With r2SCAN+rVV10, we obtain for a (0001)-oriented surface of KCu3Se2 in No. 164 an ionization energy of 3.32 eV.
Calculations on a (01-14)-oriented surface of Ca3HfSn2N6 in No. 164 with r2SCAN+rVV10 yield an ionization energy of 3.80 eV.
With r2SCAN+rVV10, we obtain for a (110)-oriented surface of KSnAsTe in No. 127 an ionization energy of 3.07 eV.
Calculations on a (102)-oriented surface of ordered Ga0.75Al0.25N in No. 121 with r2SCAN yield an ionization energy of 5.93 eV.